Simulation summary

1. an isolated pair of neutral Y and Re atoms, lowest electronic state found, relative to the separate atoms: scalar-relativistic ωB97M-V (remark: not checked against measurements) interaction energy (0.8 Å apart) 605.8 eV, interaction energy (0.9 Å apart) 366.2 eV, interaction energy (1 Å apart) 222.9 eV
2. an isolated pair of neutral Ca and Tc atoms, lowest electronic state found, relative to the separate atoms: scalar-relativistic LDA (remark: not checked against measurements) interaction energy (1.2 Å apart) 41.98 eV, interaction energy (1.3 Å apart) 24.98 eV, interaction energy (1.4 Å apart) 14.06 eV, interaction energy (1.5 Å apart) 7.164 eV, interaction energy (1.6 Å apart) 2.990 eV, interaction energy (1.8 Å apart) -0.621 eV
3. an isolated pair of neutral Li and O atoms, lowest electronic state found, relative to the separate atoms: scalar-relativistic LDA (remark: not checked against measurements) interaction energy (0.6 Å apart) 38.18 eV, interaction energy (0.7 Å apart) 24.42 eV, interaction energy (0.8 Å apart) 14.75 eV, interaction energy (0.9 Å apart) 7.611 eV, interaction energy (1 Å apart) 2.779 eV, interaction energy (1.1 Å apart) -0.296 eV
4. an isolated pair of neutral In and Tl atoms, lowest electronic state found, relative to the separate atoms: scalar-relativistic r2SCAN (remark: not checked against measurements; lacks spin-orbit coupling, which matters here) interaction energy (2 Å apart) 3.629 eV, interaction energy (2.2 Å apart) 0.669 eV, interaction energy (2.4 Å apart) -0.594 eV, interaction energy (2.6 Å apart) -1.063 eV
5. isolated Se⁰–Re⁰ atom pair, zero of energy at infinitely separated atoms, lowest electronic state obtained: scalar-relativistic LDA (remark: not checked against measurements; lacks spin-orbit coupling, which matters here) interaction energy (1 Å apart) 194.8 eV, interaction energy (1.1 Å apart) 121.8 eV, interaction energy (1.2 Å apart) 76.38 eV, interaction energy (1.3 Å apart) 47.03 eV, interaction energy (1.4 Å apart) 27.57 eV, interaction energy (1.5 Å apart) 15.04 eV
6. an isolated pair of neutral C and Sc atoms, lowest electronic state found, relative to the separate atoms: scalar-relativistic MP2 (remark: not checked against measurements) interaction energy (1.4 Å apart) -0.735 eV, interaction energy (1.5 Å apart) -2.019 eV
7. isolated Ne⁰–Pt⁰ atom pair, zero of energy at infinitely separated atoms, lowest electronic state obtained: scalar-relativistic CCSD(T) (remark: not checked against measurements) interaction energy (0.7 Å apart) 366.8 eV, interaction energy (0.8 Å apart) 222.6 eV
8. an isolated pair of neutral Mn and As atoms, lowest electronic state found, relative to the separate atoms: scalar-relativistic Hartree-Fock (remark: not checked against measurements) interaction energy (0.6 Å apart) 735.4 eV, interaction energy (0.7 Å apart) 447.7 eV, interaction energy (0.8 Å apart) 279.9 eV, interaction energy (0.9 Å apart) 176.2 eV, interaction energy (1 Å apart) 112.1 eV, interaction energy (1.1 Å apart) 71.55 eV
9. an isolated pair of neutral V and Nb atoms, lowest electronic state found, relative to the separate atoms: scalar-relativistic PBE0 (remark: not checked against measurements) interaction energy (0.25 Å apart) 9751.2 eV, interaction energy (0.3 Å apart) 6487.4 eV, interaction energy (0.35 Å apart) 4345.8 eV, interaction energy (0.4 Å apart) 3007.1 eV, interaction energy (0.45 Å apart) 2158.8 eV, interaction energy (0.5 Å apart) 1585.2 eV
10. isolated Sn⁰–I⁰ atom pair, zero of energy at infinitely separated atoms, lowest electronic state obtained: scalar-relativistic Hartree-Fock (remark: not checked against measurements) interaction energy (0.8 Å apart) 775.2 eV, interaction energy (0.9 Å apart) 496.6 eV, interaction energy (1 Å apart) 316.3 eV, interaction energy (1.1 Å apart) 204.2 eV, interaction energy (1.2 Å apart) 134.7 eV, interaction energy (1.3 Å apart) 90.71 eV
11. isolated K⁰–Ba⁰ atom pair, zero of energy at infinitely separated atoms, lowest electronic state obtained: scalar-relativistic LDA (remark: not checked against measurements) interaction energy (2 Å apart) 6.925 eV, interaction energy (2.2 Å apart) 3.780 eV, interaction energy (2.4 Å apart) 2.145 eV, interaction energy (2.6 Å apart) 1.281 eV, interaction energy (2.8 Å apart) 0.780 eV, interaction energy (3 Å apart) 0.456 eV
12. an isolated pair of neutral Cr and Tc atoms, lowest electronic state found, relative to the separate atoms: scalar-relativistic LDA (remark: not checked against measurements) interaction energy (0.25 Å apart) 10513.9 eV, interaction energy (0.3 Å apart) 6906.6 eV, interaction energy (0.35 Å apart) 4606.0 eV, interaction energy (0.4 Å apart) 3207.2 eV, interaction energy (0.45 Å apart) 2299.4 eV, interaction energy (0.5 Å apart) 1682.8 eV
13. isolated Sn⁰–Pt⁰ atom pair, zero of energy at infinitely separated atoms, lowest electronic state obtained: scalar-relativistic r2SCAN (remark: not checked against measurements; lacks spin-orbit coupling, which matters here) interaction energy (1.8 Å apart) 3.638 eV, interaction energy (2 Å apart) -2.229 eV, interaction energy (2.2 Å apart) -4.210 eV
14. isolated Mn⁰–Zr⁰ atom pair, zero of energy at infinitely separated atoms, lowest electronic state obtained: scalar-relativistic r2SCAN (remark: not checked against measurements) interaction energy (0.6 Å apart) 923.6 eV, interaction energy (0.7 Å apart) 527.0 eV, interaction energy (0.8 Å apart) 293.2 eV
15. isolated Sr⁰–Re⁰ atom pair, zero of energy at infinitely separated atoms, lowest electronic state obtained: scalar-relativistic PBE0 (remark: not checked against measurements) interaction energy (0.35 Å apart) 9640.0 eV, interaction energy (0.4 Å apart) 6623.6 eV, interaction energy (0.45 Å apart) 4663.6 eV, interaction energy (0.5 Å apart) 3309.3 eV, interaction energy (0.6 Å apart) 1740.2 eV, interaction energy (0.7 Å apart) 993.1 eV
16. isolated Tc⁰–Pd⁰ atom pair, zero of energy at infinitely separated atoms, lowest electronic state obtained: scalar-relativistic CCSD(T) (remark: not checked against measurements) interaction energy (0.4 Å apart) 5478.8 eV, interaction energy (0.45 Å apart) 3881.8 eV, interaction energy (0.5 Å apart) 2845.8 eV, interaction energy (0.6 Å apart) 1627.4 eV, interaction energy (0.7 Å apart) 953.8 eV, interaction energy (0.8 Å apart) 551.7 eV